First-principles data

r²SCAN predicts that the Σ19 (331)[1-10] symmetric tilt grain boundary in diamond-cubic Ge has a shortest Ge-Ge distance of 2.39 Å.